Calculated properties

| Formula | Case | Functional | Remark | Gibbs energy rise at 25 °C (between the two points that set ωB97M-V's barrier) [kJ/mol] |
|---|---|---|---|---|
| Si-Ge bond breaking by HF2⁻(aq) in SiGe modeled as a Si(GeH3)3-GeH3 cluster | 3 further explicit waters, etchant at 1 mol/L, associative path | B3LYP-D4/C-PCM | this method missed its lab check; ωB97M-V's barriers for Ge and SiGe are far above those from measured etch rates | 126.7 |
| Si–Ge bond oxidation in Si(GeH3)2F-GeH3 (SiGe cluster model) by aqueous H2O2 | 3 further explicit waters, etchant at 1 mol/L, multistep oxidation | B3LYP-D4/C-PCM | this method missed its lab check; ωB97M-V's barriers for Ge and SiGe are far above those from measured etch rates | 83.7 |
| wet chemical oxidation of the Si-Si bond of Si(SiH3)2(OH)-SiH3 (Si cluster model) with aqueous H2O2 | 1 further explicit water, etchant at 1 mol/L, multistep oxidation | B3LYP-D4/C-PCM | this method missed its lab check | 117.6 |
| Si–N bond-breaking reaction between OH⁻ and a cluster mimicking silicon nitride (Si(NHSiH3)(NH2)2-NHSiH3) under aqueous conditions | 3 further explicit waters, etchant at 1 mol/L, associative path | B3LYP-D4/C-PCM | this method missed its lab check; ωB97M-V's Si-N barriers are far below those from measured etch rates | 76.3 |
| the aqueous cleavage of the Si-Si bond of Si(OH)3-SiH3 (a cluster model of silicon) by HF | 4 further explicit waters, etchant at 1 mol/L, associative path | B3LYP-D4/C-PCM | this method missed its lab check | 86.4 |
| the aqueous cleavage of the Si-N bond of SiH2(NH2)-NHSiH3 (a cluster model of hydrogen-rich nitride or polysilazane) by F⁻ | 3 further explicit waters, etchant at 1 mol/L, associative path | B3LYP-D4/C-PCM | this method missed its lab check; ωB97M-V's Si-N barriers are far below those from measured etch rates | 89.6 |
| wet chemical oxidation of the Si-Si bond of SiH2(OH)-Si(OH)3 (Si cluster model) with aqueous H2O2 | 3 further explicit waters, etchant at 1 mol/L, multistep oxidation | B3LYP-D4/C-PCM | this method missed its lab check | 77.4 |
| the aqueous cleavage of the Si-H bond of SiH(SiH3)2-H (a cluster model of silicon) by OH⁻ with N(CH3)4⁺ | 3 further explicit waters, etchant at 1 mol/L, its parts already together, associative path | B3LYP-D4/C-PCM | this method missed its lab check; rough, as its top isn't a saddle | 88.6 |
| aqueous cleavage of the Si-O bond of Si(OSiH3)2(CH3)-OSiH3 (a cluster model of a low-k organosilicate) by water (helped by NH4⁺) | 3 further explicit waters, etchant at 1 mol/L, associative path | B3LYP-D4/C-PCM | this method missed its lab check | 127.0 |
| solution-phase oxidation by ClO⁻ of the Ge–Si linkage in Ge(SiH3)(OH)2–SiH3 (a cluster mimicking SiGe, with water as solvent) | 3 further explicit waters, etchant at 1 mol/L, multistep oxidation | B3LYP-D4/C-PCM | this method missed its lab check; ωB97M-V's barriers for Ge and SiGe are far above those from measured etch rates | 36.5 |
| germanium–hydrogen bond scission in Ge(OH)3-H on reaction with HF2⁻ under aqueous conditions | 3 further explicit waters, etchant at 1 mol/L, associative path | B3LYP-D4/C-PCM | this method missed its lab check; ωB97M-V's barriers for Ge and SiGe are far above those from measured etch rates | 125.3 |
| solution-phase oxidation by HO2⁻ of the Si–Ge linkage in SiH(SiH3)2–GeH3 (a cluster mimicking SiGe, with water as solvent) | 3 further explicit waters, etchant at 1 mol/L, multistep oxidation | B3LYP-D4/C-PCM | this method missed its lab check; ωB97M-V's barriers for Ge and SiGe are far above those from measured etch rates | 60.9 |
| aqueous-phase acidic Si–Cl hydrolysis with H3O⁺ in a SiH(SiH3)2–Cl cluster representing silicon after halogen etching | 3 further explicit waters, etchant at 1 mol/L, direct path with no adduct | B3LYP-D4/C-PCM | this method missed its lab check; probably too high, as the hydronium must stay beside the bond | 113.3 |
| splitting of the Si–Si bond of the SiGe model cluster SiH2(OH)-Si(GeH3)3 on reaction with the F⁻ anion under aqueous conditions | 3 further explicit waters, etchant at 1 mol/L, associative path | B3LYP-D4/C-PCM | this method missed its lab check | 55.5 |
| aqueous cleavage of the Si-N bond of Si(NH2)3-NHSiH3 (a cluster model of silicon nitride) by HO2⁻ (keeping its O-O bond) | 3 further explicit waters, etchant at 1 mol/L, associative path | B3LYP-D4/C-PCM | this method missed its lab check; ωB97M-V's Si-N barriers are far below those from measured etch rates | 70.9 |
| aqueous-phase reaction of HF plus HCl with the low-k SiCOH model cluster Si(OSiH3)2(CH3)–OSiH3 that breaks the Si–O bond | 3 further explicit waters, etchant at 1 mol/L, its parts already together, associative path | B3LYP-D4/C-PCM | this method missed its lab check | 89.2 |